DFT results

At the TASK level, interstitial oxygen near the interface between amorphous SiO2 and the underlying amorphous InGaZnO4 (site 4.7 Å into a-InGaZnO4 as measured from interface 1, bonding partners 1 In + 1 O + 1 Zn and 1 Ga + 1 In + 1 Zn in charge states +2 and -2, respectively) (remark: one site in one model; a metastable level in HSE06; not converged with the cell's size; the same calculation in HSE06 missed its lab check) shows a thermodynamic transition level ε(0/-1) relative to the valence band maximum of amorphous InGaZnO4 of 1.38 eV.